The (010) surface of Ag3SF2 [Immm] (4.9 Å film) was studied in HSE (remark: doubtful: it includes the strain energy of another functional's geometry), where its surface energy equals 0.24 J/m2.
Within HSE, a (101̄0) slab of NiAgCu₄ [P3̄m1] (film thickness 9.0 Å) (remark: doubtful: it includes the strain energy of another functional's geometry) is found to have a surface energy of 1.12 J/m2.
Within r²SCAN, a (0 1 0) slab of In₂AlAs₃ [Imm2] (film thickness 18.9 Å) is found to have a surface energy of 0.60 J/m2.
The (110) surface of TiIrZnGa [F-43m] (10.8 Å film) was studied in MACE-MPA-0 (machine-learned potential), where its surface energy equals 1.34 J/m2.
A (0 1 0) slab of SrHN [Cmcm] (film thickness 12.6 Å) was studied in SCAN (remark: doubtful: it includes the strain energy of another functional's geometry), where its surface energy equals 0.65 J/m2.
The (0001) surface of TaSn2 [P6422] (7.4 Å film) was studied in PET-MAD-S 1.6 (machine-learned potential), where its surface energy equals 1.24 J/m2.
Within GGA-PBEsol, a (0 0 1) slab of Pd₂AuCu₂ [C2/m] (film thickness 12.9 Å) is found to have a surface energy of 1.90 J/m2.
A (1 1 0) slab of La₂H₅ [I4₁/amd] (film thickness 9.7 Å) was studied in GGA-PBEsol, where its surface energy equals 0.92 J/m2.
Within r²SCAN, a (1 1 0) slab of GaSn₂Bi [I4̄2d] (film thickness 4.5 Å) (remark: doubtful: it includes the strain energy of another functional's geometry) is found to have a surface energy of 0.48 J/m2.
A (1 0 0) slab of CsK₂Au₂ [Cmc2₁] (film thickness 5.1 Å) was studied in r2SCAN+SOC (remark: doubtful: it includes the strain energy of another functional's geometry), where its surface energy equals 0.17 J/m2.
Within mBEEF, a (1 0 0) slab of CeOsSi₃ [I4mm] (film thickness 8.3 Å) (remark: doubtful: it includes the strain energy of another functional's geometry) is found to have a surface energy of 1.52 J/m2.
Within HISS, a (1 0 0) slab of Y₂ScGe₂ [P4/mbm] (film thickness 10.9 Å) (remark: doubtful: it includes the strain energy of another functional's geometry) is found to have a surface energy of 1.58 J/m2.
A (1 0 0) slab of SrMgAg [P4/nmm] (film thickness 9.1 Å) was studied in r2SCAN+SOC (remark: doubtful: it includes the strain energy of another functional's geometry), where its surface energy equals 0.63 J/m2.
Within GGA-PBEsol, a (1 0 0) slab of ordered Zr₀.₅Ti₀.₅Ge₀.₅Si₁.₅ [C2] (film thickness 4.3 Å) is found to have a surface energy of 1.63 J/m2.
A (0001) slab of SrCa₈Bi₆ [R3̄] (film thickness 14.5 Å) was studied in HISS+SOC (remark: doubtful: it includes the strain energy of another functional's geometry), where its surface energy equals 0.44 J/m2.
A (1 0 0) slab of MnCo₅Ga₂ [I4/mmm] (film thickness 6.0 Å) was studied in PET-OMat-S (machine-learned potential), where its surface energy equals 1.71 J/m2.
A (112̄0) slab of SrAu₂Ga₂Sn [P3̄m1] (film thickness 4.5 Å) was studied in r2SCAN+SOC (remark: doubtful: it includes the strain energy of another functional's geometry), where its surface energy equals 0.63 J/m2.
Within r²SCAN, the (110) surface of Ni4CuAl3 [P4/mmm] (8.1 Å film) is found to have a surface energy of 1.81 J/m2.
Within GGA-PBEsol, a (1 0 0) slab of Pt₅Cu₂Ga [Pbam] (film thickness 5.4 Å) is found to have a surface energy of 2.11 J/m2.
A (0 1 0) slab of Au₂Cu [Pnma] (film thickness 8.0 Å) was studied in WC (remark: doubtful: it includes the strain energy of another functional's geometry), where its surface energy equals 1.58 J/m2.
A (0 0 1) slab of ZnInGa [C2/m] (film thickness 11.9 Å) was studied in r²SCAN (remark: doubtful: it includes the strain energy of another functional's geometry), where its surface energy equals 0.74 J/m2.
The (110) surface of Mg5In4Al [P4/mmm] (6.8 Å film) was studied in GGA-PBEsol, where its surface energy equals 0.71 J/m2.
Within r2SCAN+rVV10, the (110) surface of V3C [Cmcm] (8.4 Å film) is found to have a surface energy of 3.80 J/m2.
A (1 1 0) slab of RhAsS [P2₁3] (film thickness 12.2 Å) was studied in LDA (remark: doubtful: it includes the strain energy of another functional's geometry), where its surface energy equals 1.90 J/m2.
Within r2SCAN+rVV10, a (1 1 0) slab of K₂MnH₆ [Fm3̄m] (film thickness 5.7 Å) is found to have a surface energy of 0.28 J/m2.
Within SG4, a (1 0 0) slab of PdTl₂Br₂Cl₄ [I4/mmm] (film thickness 6.9 Å) (remark: doubtful: it includes the strain energy of another functional's geometry) is found to have a surface energy of 0.05 J/m2.
Within GGA-PBEsol, a (112̄0) slab of RhCoPt₂ [R3̄m] (film thickness 6.7 Å) is found to have a surface energy of 2.48 J/m2.
A (1 1 0) slab of In₅Sn₆ [C2/m] (film thickness 5.4 Å) was studied in HSE (remark: doubtful: it includes the strain energy of another functional's geometry), where its surface energy equals 0.31 J/m2.
Within r2SCAN+D3(BJ), a (112̄0) slab of ordered CsYS₁.₅Te₀.₅ [P3m1] (film thickness 10.3 Å) (remark: doubtful: it includes the strain energy of another functional's geometry) is found to have a surface energy of 0.61 J/m2.
A (1 0 0) slab of Sc₂Cu₂In [P4/mbm] (film thickness 3.6 Å) was studied in GGA-PBEsol, where its surface energy equals 1.57 J/m2.
A (101̄0) slab of Hf₃Ti₃Ge₂Si [P6̄2m] (film thickness 12.1 Å) was studied in GGA-PBEsol, where its surface energy equals 2.43 J/m2.
Within HSE, the (110) surface of Cs2TlMnCl6 [Fm-3m] (14.9 Å film) (remark: doubtful: it includes the strain energy of another functional's geometry) is found to have a surface energy of 0.13 J/m2.